First-principles data

| Formula | System | Theory | Remark | Interfacial O–Pt contact density (O in the film, Pt in the electrode) [per nm²] | Shortest contact distance between film O and electrode Pt atoms [Å] | avg. contact length, film O to electrode Pt [Å] | Interfacial Ti–Pt contact density (Ti in the film, Pt in the electrode) [per nm²] | Shortest contact distance between film Ti and electrode Pt atoms [Å] | avg. contact length, film Ti to electrode Pt [Å] |
|---|---|---|---|---|---|---|---|---|---|
| a shorted capacitor of tetragonal (P4mm) BaTiO3 (001) between Pt(001) electrodes | 17 cation planes thick, ending in TiO2, fcc Pt strained to fit the film, abrupt single-domain model, with Sn in place of all the outermost cations at its top interface, polarized toward the top interface, reached by spontaneous reversal from the opposite polarity, at the interface that the polarization points away from | r2SCAN+rVV10 | not checked against measurements | 12.7 | 2.11 | 2.11 | 25.4 | 2.95 | 2.95 |